Calculated properties

Crystal & Symmetry & Functional & Result \\
\hline
tetragonal La5SnSi2 & I4/mcm, No. 140 & DFT-r2SCAN & calculated band gap with spin-orbit coupling 0.00 eV \\
trigonal NaBaPO4 & P3m1, No. 156 & DFT-r2SCAN & electron density of states mass 0.51 m_e; effective density of conduction states at 300 K 9e+18 per cm³; distance to the next conduction band 1.11 eV; hole mass 3.0 m_e; hole density of states mass 4.8 m_e; effective density of valence states at 300 K 2.7e+20 per cm³ \\
monoclinic Ca3Ce2TiAs6 & C2/m, No. 12 & DFT-HSE06 & calculated least direct gap 1.02 eV; calculated band gap with spin-orbit coupling 0.51 eV \\
cubic Cs2LiCeF6 & Fm-3m, No. 225 & DFT-HSE06 & calculated band gap 5.09 eV \\
Pu2SnCl8 & C2/m & r2SCAN+rVV10 shifted to the HSE06 gap & onset of direct absorption at 1 per μm 3.26 eV; calculated onset above band gap 0.04 eV; onset of direct absorption at 10 per μm 4.17 eV; direct absorption at 589 nm 0.00 per μm; efficiency of an ideal solar cell 0.5 μm thick by direct absorption 0.7 % \\
C12H28N12O2 & P-1 & r2SCAN+rVV10 shifted to the HSE06 gap & refractive index at 589 nm (at 37° from a) 1.54; refractive index at 589 nm (at 34° from b) 1.67; refractive index at 589 nm (at 32° from c) 1.94 \\
orthorhombic Sc2SiAs & Cmcm, No. 63 & DFT-r2SCAN & nearest neighbours (Si–Si) 2.48 Å; nearest neighbours (Sc–As) 2.61 Å \\
Rb3Ac2UTe6 & C2/m & DFT-HSE06 & calculated band gap 1.60 eV \\